Simulation summary

Within DFT-LDA, La₂AuCoSb₄ (space group P4̄m2) (+1.5% biaxial strain parallel to (001)) is found to have an electronic density of states near the Fermi level (within about 0.2 eV) of 0.773 states/eV per atom, a spin polarisation near the Fermi level of -40.32 %, a maximum local spin moment of 1.185 μ_B, a strain energy Es of 3.190 meV/atom and a direction-averaged in-plane stress σip (positive for tension) of 1.302 GPa.

Al₄As₃Sb (space group Cm) (+1% biaxial strain parallel to (010)) was studied in PBEsol+D3, where its electron effective mass m* equals 0.09 m₀.

Within GGA-PBE, BeSc₂P₂S (space group P6̄m2) (under 1.5 GPa) is found to have a calculated smallest valence-to-conduction band gap at the same k-point of 1.057 eV.

A free-standing 2D crystal of BSb (+1.2% equibiaxial in-plane strain) was studied in GGA-PBE, where its EA equals 4.21 eV.